An N atom (bonded to 2 C, and to Cu of the surface) of intact adsorbed pyridine on bare Cu₂O(111) surface (0.81 nm⁻² coverage) was studied in PBEsol ΔSCF on r²SCAN+rVV10 geometries (remark: not checked against measurements; another termination may be more stable; the surface is metastable, as it has a lower form; includes a rearrangement of the slab; less sure, as electrons probably drifted into a level that the hole pulls down), where its CLS of N 1s relative to N bonded to 2 C in pyridine vapour equals 0.83 eV. One N2 molecule in Sc₂O₃ in the amorphous state (at one cell's bottleneck, in a ring of 5 Sc and 5 O atoms, centred 1.62 Å from the nearest atom of the undisturbed glass, closest contact N to O 2.15 Å, at the transition state) was studied in r²SCAN+rVV10 (remark: a learned potential made the glass; bonds of the glass change; for the intact gas, which may also react with the glass; the gas is partly an ion, which semilocal DFT favours; a lower path may be missing), where its rigid-host harmonic ω_max of the guest equals 2260 1/cm, its 2nd highest guest harmonic frequency in the frozen-host approximation equals 410 1/cm, its ω_harm of the guest (3rd highest mode, fixed host) equals 390 1/cm, its 4th highest guest harmonic frequency in the frozen-host approximation equals 290 1/cm and its 5th highest guest harmonic frequency in the frozen-host approximation equals 270 1/cm. The Ba–Cu complex (Ba_Hf–Cuᵢ) in baddeleyite-type HfO₂ (charge +1, spin 1, about C1 symmetry, nucleus: Cu with 4 O at 1.90 to 1.93 Å and 2 Hf at 2.55 to 2.56 Å, part of the defect and with the most spin) was studied in r²SCAN on HSE06 geometries, where its spin density integrated over the atom's Voronoi cell equals 0.563 electrons. A Zn atom (neighbours O at 1.94, 1.95, 1.99 and 2.00 Å; nearest metal Zn at 2.78 Å; 6.76 Å from the defect) at an O vacancy holding one H (charge 0; as H on metal; the missing O was bonded to 2 In and 2 Zn; nearest metals Zn at 1.8 Å, Zn at 2.1 Å, In at 2.5 Å, In at 2.8 Å and In at 3.1 Å) in In-Zn-O in the amorphous phase (In:Zn at. ratio 2:1) was studied in LAK on r²SCAN geometries (remark: a learned potential made the glass; it may ionize in a larger cell; this form is never the stable one in HSE06), where its s-projected atomic spin population (PAW sphere) equals 0.005 electrons, its p-orbital spin population in the atom's PAW sphere equals 0.005 electrons and its d-orbital spin population in the atom's PAW sphere equals 0.003 electrons. Within ωB97M-V//ωB97X-D3(BJ), the gas-phase protolysis Pt(CH3)2Cp(OH) + H2O → Pt(CH3)Cp(OH)2 + CH4 (remark: this method missed its lab check on transition metals' reaction enthalpies) is found to have a ΔH_rxn at 298 K of 33.3 kJ mol⁻¹, a Gibbs free energy of reaction at 100 °C and 1 bar of 40.8 kJ mol⁻¹, a Gibbs free energy of reaction at 200 °C and 1 bar of 42.6 kJ mol⁻¹, a Gibbs free energy of reaction at 300 °C and 1 bar of 44.5 kJ mol⁻¹ and a Gibbs free energy of reaction at 400 °C and 1 bar of 46.5 kJ mol⁻¹. Within DD-PBE0 on HSE06 geometries, Al on Y's site in cubic Y2O3 [Ia-3] (charge -1, spin 1/2, on the Y site with 6 O at a mean 2.28 Å, about C1 symmetry, nucleus: O with 4 Y at 2.21 to 2.28 Å, 4.14 Å from the atom with the most spin) (remark: the sign means little, as η is near 1) is found to have a ¹⁷O quadrupolar coupling constant CQ of -0.85 MHz. Within hybrid DFT (HSE06), tetragonal P42/nmc Hf₀.₅Zr₀.₅O₂ with Sc substituting 3.12% of the cation sites and F substituting 1.56% of the anion sites (zero pressure, one Zr₁₆Hf₁₅ScO₆₃F SQS) (remark: not checked against measurements) is found to have an average high-frequency dielectric constant ε∞ of 4.56. the pre-reactive complex for the protonolysis reaction Ti(NH₂)₃Br + NH₃ → Ti(NH₂)₄ + HBr in the gas phase (singlet spin state) was studied in ωB97X-D3(BJ), where its d(H–Br) for the bond formed by the reaction equals 3.04 Å and its Mayer bond index of the H-Br bond that the reaction creates equals 0.00.